PBEsol ΔSCF on r2SCAN+rVV10 geometries run on Al2O3(0001) (α phase, clean surface), surface Al atom (bonded to 3 O, and to N of the adsorbate; 0.6 Å above the adsorbate-free surface's top heavy atom) beside the adsorbed product of the step NH3 → NH2* + H* (NH3 dissociates at a bond to H), adsorption density 0.73 nm⁻² (remark: its calibration, in a metal, may not carry over; the product may have lower forms) finished: Al 2p3/2 binding energy (referenced to the vacuum level of the adsorbate-free surface, calibrated to one measured line) = 77.99 eV